{"compound": "amorphous SiO2 with 4.1 OH per nm²", "system": "bis(cyclopentadienyl)dimethylhafnium adsorbed on a full inhibitor layer of bis(dimethylamino)dimethylsilane (bound by SiMe2(NMe2)2 + H* → SiC4H12N* + C2H7N; 2.1 per nm²), 1.45 nm² cell, gas at 10 Pa", "method": "transition-state theory on r2SCAN+rVV10", "remark": "not checked against measurements; one patch of a glass that a learned potential made; the slab has a lower form; with estimated vibrations", "log10(equilibrium coverage) of the molecularly adsorbed species at 250 °C, as a fraction of sites and with reactions neglected": -6.7}
{"compound": "m-phase ZrO2 with P21/c symmetry", "system": "in-plane lattice fixed to the polar phase's (101) plane at -3% biaxial strain, most stable orientation of this phase", "method": "r²SCAN", "remark": "not checked against measurements; the monoclinic phase is strongly distorted", "⟨ε^S⟩, static relative permittivity": 25.4, "static permittivity normal to the film (at fixed strain, with its long axis at about 45° to the film's normal, its twofold axis in the film's plane and the normal within its acute angle)": 22.1, "tr(ε_∞)/3": 4.85, "lowest principal static dielectric constant at constant strain": 17.6, "middle principal static relative permittivity at fixed strain": 22.8, "largest principal static dielectric constant at fixed strain": 35.6}
{"compound": "amorphous In-Ga-Zn oxide (In:Ga:Zn = 1:2:1)", "system": "O atom (bonded to 3 In and 1 Ga; to 2 In and 1 Ga without the defect; 3.41 Å from the defect) at interstitial H (charge +1; as a hydroxyl; nearest metals In at 2.7 Å, Ga at 2.9 Å, In at 2.9 Å, Ga at 3.2 Å and Ga at 3.3 Å)", "method": "r²SCAN", "remark": "such values missed their lab check; a learned potential made the glass; includes a lasting rearrangement of the glass", "C_Q(¹⁷O) [MHz]": -2.47, "quadrupole asymmetry parameter η": 0.84}
{"compound": "gaseous RuF2(CO)4", "system": "name: tetracarbonyldifluororuthenium", "method": "ωB97M-V without VV10//ωB97X-D3(BJ)", "dipole moment [D]": 5.31}
{"compound": "clean Mo(110)", "system": "Cl atom (in Cl3W; bonded to W, and to 2 Mo of the surface; Cl-W 2.68 Å, Cl-surface Mo 2.60 to 2.68 Å) of the adsorbed product of the step WCl4* → WCl3* + Cl* (earlier: WCl5 dissociates at its bond to Cl), at a coverage of 0.89/nm²", "method": "RPBE ΔSCF on r2SCAN+rVV10 geometries", "remark": "its lab check passed, but had no case like this; the product may have lower forms", "E_B(Cl 2p3/2) (E_F = 0, calibrated to one experimental line) [eV]": 198.90}
{"compound": "hydroxylated monoclinic HfO2(-111), with 2.3 terminal OH and 2.3 bridging OH per nm²", "system": "reaction O-Hf(NEt2)3* + H2O → O-Hf(NEt2)2(OH)* + HNEt2 (co-reactant's ligand exchange; following O-H* + Hf(NEt2)4 → O-Hf(NEt2)3* + HNEt2; the grafted Hf is bonded to two O of the surface), 1.31 nm² cell", "method": "transition-state theory on rev-vdW-DF2//r2SCAN+rVV10", "remark": "r2SCAN+rVV10 missed its lab check on barriers; a higher saddle may lie on the way; the barrier may be largely the molecule's release from another site", "log10 of the rate in s⁻¹ per unoccupied site for gas-phase reactant at 1 Torr crossing the barrier at 300 °C": -2.3, "log10 of the rate in s⁻¹ per unoccupied site for gas-phase reactant at 1 Torr crossing the barrier at 400 °C": -1.7, "log10 of the rate constant in s⁻¹ from the adsorbed state at 100 °C": -7.6, "log10 of the rate constant in s⁻¹ from the adsorbed state at 200 °C": -3.3, "log10 of the rate constant in s⁻¹ from the adsorbed state at 300 °C": -0.5, "log10 of the rate constant in s⁻¹ from the adsorbed state at 400 °C": 1.5}
{"compound": "Mn2(CO)10 adsorbed on bare Cu(111)", "system": "coverage 0.67 per nm², intact", "method": "r2SCAN+rVV10", "remark": "this method missed its lab check; at best metastable, as a reacted form is lower in r2SCAN+rVV10", "binding energy to the surface (negative if bound) [eV]": -0.59}
{"compound": "elementary step CF2O* + * → CFO* + F* on Rh(111)", "method": "optB88-vdW//rev-vdW-DF2", "remark": "not checked against measurements", "surface reaction energy ΔE, each adsorbate in its own cell [eV]": -0.55}
{"compound": "gaseous Ir(CO)(PH3)⁻", "system": "singlet, anion of: carbonyl(phosphine)iridium", "method": "ωB97X-D3(BJ)", "Hirshfeld charge of the iridium atom [e]": -0.46, "Hirshfeld charge of the carbonyl ligand [e]": -0.38, "Hirshfeld fragment charge q(phosphine) [e]": -0.16}
{"compound": "single Cu adatom on a single pseudomorphic layer of Pd on Ru(0001)", "method": "RPBE", "remark": "the same calculation in r2SCAN+rVV10 missed its lab check on metal adatoms; the added element's arrangement is assumed", "E_ad, free-atom reference (negative for exothermic adsorption) [eV]": -2.248}
{"compound": "vapor-phase conversion of IrCl(CO)2 into IrH(NH2)Cl(CO)2 via NH3 oxidative addition", "method": "transition-state theory with Eckart tunneling on ωB97M-V//ωB97X-D3(BJ)", "remark": "this method missed its lab check on rates; may be far slower at low pressure; the pair may be trapped as a complex", "decadic logarithm of the fraction of reactive collisions in the infinite-pressure limit at 100 °C": -6.8, "decadic logarithm of the fraction of reactive collisions in the infinite-pressure limit at 200 °C": -6.4, "decadic logarithm of the fraction of reactive collisions in the infinite-pressure limit at 300 °C": -6.1, "decadic logarithm of the fraction of reactive collisions in the infinite-pressure limit at 400 °C": -5.9}
{"compound": "BN adsorbed on the Al/Ir-terminated IrAl(110) surface", "method": "r2SCAN+rVV10//rev-vdW-DF2", "remark": "the same calculation in rev-vdW-DF2 missed its lab check", "formation energy E_f with respect to gaseous BH3, NH3 and H2 [eV]": -0.80}
{"compound": "gaseous IrO2I2⁻", "system": "singlet, anion of: diiododioxoiridium", "method": "ωB97X-D3(BJ)", "zero-point energy [eV]": 0.194, "lowest harmonic frequency [1/cm]": 43, "highest harmonic frequency [1/cm]": 1078}
{"compound": "a-Al2O3 with OH coverage of 7.2 nm⁻²", "system": "Al atom (in C2H6Al; bonded to 2 C, and to 2 O of the surface) of reacted AlMe3 (split into C2H6Al (on O) and CH3 (on Al)), at a coverage of 0.90/nm²", "method": "r2SCAN ΔSCF on r2SCAN+rVV10 geometries", "remark": "not checked against measurements; one small patch, and a learned potential made the glass; the surface is metastable, as it has a lower form; other products may be lower", "Al 2p3/2 CLS (ref. Al bonded to 3 C in TMAl gas) [eV]": -0.99, "initial-state part of the Al 2p3/2 shift (relative to Al bonded to 3 C in gaseous AlMe3) [eV]": 0.00, "final-state (screening) part of the Al 2p3/2 shift (relative to Al bonded to 3 C in gaseous AlMe3) [eV]": -0.99}
{"compound": "the gas-phase dissociative electron attachment e⁻ + MoSF4 → MoSF3⁻ + F", "method": "PBE0-D3(BJ)//ωB97X-D3(BJ)", "remark": "not checked against measurements", "thermodynamic threshold energy at 0 K [eV]": 1.72}
{"compound": "amorphous InGaZnO4 with a low mass density of 5.53 g cm⁻³", "system": "Zn atom (neighbours O at 1.90, 2.05, 2.24 and 2.30 Å; H at 1.66 Å; nearest metal In at 3.07 Å; 1.66 Å from the defect) at interstitial H (charge -1; as H on metal; nearest metals Zn at 1.7 Å, In at 1.9 Å, Zn at 3.0 Å, Ga at 3.3 Å and Ga at 3.5 Å)", "method": "r2SCAN ΔSCF", "remark": "not checked against measurements; a learned potential made the glass; usually not the lowest form at this charge; without the cell's charged background, about 0.2 eV higher per unit of positive charge", "zinc 2p core-level binding energy minus its mean value in the film without defects [eV]": 0.06}